First-principles data

Mg solute at the Σ9 (221)[11̄0] STGB in fcc Ir (solute in place of Ir, solute density per area 2.25 nm⁻²) was studied in r2SCAN + Landauer transport (remark: this method missed its lab check on pure metals' clean boundaries; may not be converged), where its ΔRA relative to the clean boundary equals 0.164 fΩ m², its area-specific resistance equals 0.799 fΩ m², its average probability of electron reflection equals 61.0 % and its Landauer conductance per unit area equals 0.7640 ×10¹⁵ S/m². F at the Σ = 17 (410)[001] symmetric tilt boundary in face-centered cubic Cu (solute in place of Cu, solute density per area 1.26 nm⁻²) was studied in r2SCAN + Landauer transport (remark: this method missed its lab check on pure metals' clean boundaries; may not be converged), where its ΔRA relative to the clean boundary equals 0.115 fΩ m², its area-specific resistance equals 0.245 fΩ m², its average probability of electron reflection equals 21.7 % and its Landauer conductance per unit area equals 0.8883 ×10¹⁵ S/m².